Calculated properties

compound  space group  case  method  remark  isotropic ²⁵Mg hyperfine coupling a [MHz]  axial ²⁵Mg hyperfine coupling b (A∥ = a + 2b) [MHz]
MgO  Fm-3m  B on Mg's site next to F on O's site, charge -1, spin 1/2, about Cs symmetry, nucleus: Mg with 5 O at 2.02 to 2.42 Å and 1 B at 2.25 Å, 2.25 Å from the atom with the most spin  DD-PBE0 on HSE06 geometries  the isotropic part lacks core polarization  -49.2  -2.41
wurtzite aluminum nitride  -  Mg incorporated on the Al sublattice next to Mg incorporated on the Al sublattice (Mg_Al–Mg_Al), charge +1, spin 3/2, about C1 symmetry, nucleus: Mg with 4 N at 1.97 to 2.13 Å, part of the defect, 2.05 Å from the atom with the most spin  r2SCAN on HSE06 geometries  the isotropic part lacks core polarization  4.18  -0.66
zinc-blende gallium phosphide  No. 216  Mg incorporated on the Ga sublattice next to H in an interstitial position (Mg_Ga–H_i), charge -1, spin 1/2, about Cs symmetry, nucleus: Mg with 1 H at 2.13 Å and 4 P at 2.44 to 2.49 Å, part of the defect, 3.92 Å from the atom with the most spin  DD-PBE0 on HSE06 geometries  this charge is never the stable one; the isotropic part lacks core polarization  -6.72  -0.46
wurtzite gallium nitride  No. 186  Mg incorporated on the Ga sublattice next to F in an interstitial position (Mg_Ga–F_i), charge -1, spin 1/2, about Cs symmetry, nucleus: Mg with 1 F at 1.85 Å and 3 N at 2.00 to 2.04 Å, part of the defect, 2.88 Å from the atom with the most spin  PBEsol on HSE06 geometries  the isotropic part lacks core polarization  0.60  -0.20
h-boron nitride  -  Mg incorporated on the B sublattice next to Mg incorporated on the B sublattice (Mg_B–Mg_B), at the measured lattice, charge -1, spin 1/2, about C1 symmetry, nucleus: Mg with 4 N at 1.89 to 2.37 Å, part of the defect, 2.0 Å from the atom with the most spin  r2SCAN on HSE06 geometries  this charge is never the stable one; the isotropic part lacks core polarization  5.34  -0.54
alpha-alumina  -  Ca incorporated on the Al sublattice next to Mg incorporated on the Al sublattice (Ca_Al–Mg_Al), charge -1, spin 1/2, about C1 symmetry, nucleus: Mg with 6 O at 1.91 to 2.21 Å, part of the defect, 1.99 Å from the atom with the most spin  r2SCAN on HSE06 geometries  the isotropic part lacks core polarization  2.65  0.14
4H-silicon carbide  -  Cl incorporated on the C sublattice next to Mg incorporated on the Si sublattice (Cl_C–Mg_Si), 4H polytype, charge 0, spin 1/2, on the hexagonal site of C and the quasi-cubic site of Si, about C1 symmetry, nucleus: Mg with 3 C at 2.02 to 2.03 Å and 1 Cl at 2.32 Å, part of the defect, 3.87 Å from the atom with the most spin  r2SCAN on HSE06 geometries  the isotropic part lacks core polarization  0.03  -0.06
bixbyite In2O3  Ia-3  Ge on In's site next to Mg on In's site, charge +1, spin 1/2, on the In site with 6 O at a mean 2.18 Å and the In site with 6 O at a mean 2.19 Å, about C1 symmetry, nucleus: Mg with 6 O at 2.09 to 2.28 Å, part of the defect, 2.12 Å from the atom with the most spin  PBEsol on HSE06 geometries  a lower, rearranged state exists; the isotropic part lacks core polarization  3.01  -0.13